First-principles data

Zr6AuIn [P4/mmm] / r²SCAN / Drude plasma energy ħΩ_p: 3.28 eV / square root of the mean-square Fermi velocity: 3.24 ×10⁵ m/s / product of resistivity and mean free path: 16.2 ×10⁻¹⁶ Ω m² / minimum plasma frequency: 3.01 eV / largest principal plasma frequency: 3.41 eV / product of bulk resistivity and mean free path (ρ_0λ) along the optimal axis: 14.9 ×10⁻¹⁶ Ω m²
Pt3Si [P21/m, No. 11] / r²SCAN / Drude plasma energy ħΩ_p: 4.51 eV / square root of the mean-square Fermi velocity: 5.82 ×10⁵ m/s / product of resistivity and mean free path: 14.8 ×10⁻¹⁶ Ω m² / minimum plasma frequency: 3.76 eV / largest principal plasma frequency: 5.19 eV / product of bulk resistivity and mean free path (ρ_0λ) along the optimal axis: 11.6 ×10⁻¹⁶ Ω m²
VFe2Ni9 [P4/mmm] / r²SCAN / Drude plasma energy ħΩ_p: 2.32 eV / square root of the mean-square Fermi velocity: 2.13 ×10⁵ m/s / product of resistivity and mean free path: 23.9 ×10⁻¹⁶ Ω m² / minimum plasma frequency: 1.03 eV / largest principal plasma frequency: 2.75 eV / product of bulk resistivity and mean free path (ρ_0λ) along the optimal axis: 16.7 ×10⁻¹⁶ Ω m²
Sr2Pd3Ag [R-3m, No. 166] / r²SCAN / Drude plasma energy ħΩ_p: 3.93 eV / square root of the mean-square Fermi velocity: 5.75 ×10⁵ m/s / product of resistivity and mean free path: 19.6 ×10⁻¹⁶ Ω m² / minimum plasma frequency: 3.79 eV / largest principal plasma frequency: 4.20 eV / product of bulk resistivity and mean free path (ρ_0λ) along the optimal axis: 17.4 ×10⁻¹⁶ Ω m²
YCrRh4Ga2 [P4/mmm, No. 123] / r²SCAN / Drude plasma energy ħΩ_p: 1.00 eV / square root of the mean-square Fermi velocity: 1.57 ×10⁵ m/s / product of resistivity and mean free path: 88.1 ×10⁻¹⁶ Ω m² / minimum plasma frequency: 0.82 eV / largest principal plasma frequency: 1.08 eV / product of bulk resistivity and mean free path (ρ_0λ) along the optimal axis: 76.4 ×10⁻¹⁶ Ω m²
CoGaGe [Pnma, No. 62] / r²SCAN / Drude plasma energy ħΩ_p: 3.41 eV / square root of the mean-square Fermi velocity: 3.21 ×10⁵ m/s / product of resistivity and mean free path: 14.8 ×10⁻¹⁶ Ω m² / minimum plasma frequency: 2.93 eV / largest principal plasma frequency: 3.70 eV / product of bulk resistivity and mean free path (ρ_0λ) along the optimal axis: 11.9 ×10⁻¹⁶ Ω m²
Sc4GaGeO [Cmcm, No. 63] / r²SCAN / Drude plasma energy ħΩ_p: 1.76 eV / square root of the mean-square Fermi velocity: 1.86 ×10⁵ m/s / product of resistivity and mean free path: 37.1 ×10⁻¹⁶ Ω m² / minimum plasma frequency: 1.48 eV / largest principal plasma frequency: 1.89 eV / product of bulk resistivity and mean free path (ρ_0λ) along the optimal axis: 31.1 ×10⁻¹⁶ Ω m²
Tl8Pb [I4/mmm] / r²SCAN / Drude plasma energy ħΩ_p: 6.89 eV / square root of the mean-square Fermi velocity: 11.0 ×10⁵ m/s / product of resistivity and mean free path: 12.1 ×10⁻¹⁶ Ω m² / minimum plasma frequency: 6.83 eV / largest principal plasma frequency: 7.00 eV / product of bulk resistivity and mean free path (ρ_0λ) along the optimal axis: 11.1 ×10⁻¹⁶ Ω m²
Sr2PtGa4Ge3 [P-4m2] / r²SCAN / Drude plasma energy ħΩ_p: 3.98 eV / square root of the mean-square Fermi velocity: 6.58 ×10⁵ m/s / product of resistivity and mean free path: 23.3 ×10⁻¹⁶ Ω m² / minimum plasma frequency: 1.50 eV / largest principal plasma frequency: 4.76 eV / product of bulk resistivity and mean free path (ρ_0λ) along the optimal axis: 16.9 ×10⁻¹⁶ Ω m²
Y4CuS3 [Cmmm, No. 65] / r²SCAN / Drude plasma energy ħΩ_p: 3.10 eV / square root of the mean-square Fermi velocity: 3.46 ×10⁵ m/s / product of resistivity and mean free path: 20.1 ×10⁻¹⁶ Ω m² / minimum plasma frequency: 2.87 eV / largest principal plasma frequency: 3.42 eV / product of bulk resistivity and mean free path (ρ_0λ) along the optimal axis: 17.5 ×10⁻¹⁶ Ω m²
BaRhPt [Imma, No. 74] / r²SCAN / Drude plasma energy ħΩ_p: 3.95 eV / square root of the mean-square Fermi velocity: 5.04 ×10⁵ m/s / product of resistivity and mean free path: 16.8 ×10⁻¹⁶ Ω m² / minimum plasma frequency: 3.80 eV / largest principal plasma frequency: 4.22 eV / product of bulk resistivity and mean free path (ρ_0λ) along the optimal axis: 15.4 ×10⁻¹⁶ Ω m²
Y3ScMg [C2/m, No. 12] / r²SCAN / Drude plasma energy ħΩ_p: 1.57 eV / square root of the mean-square Fermi velocity: 2.05 ×10⁵ m/s / product of resistivity and mean free path: 45.1 ×10⁻¹⁶ Ω m² / minimum plasma frequency: 0.69 eV / largest principal plasma frequency: 2.28 eV / product of bulk resistivity and mean free path (ρ_0λ) along the optimal axis: 23.0 ×10⁻¹⁶ Ω m²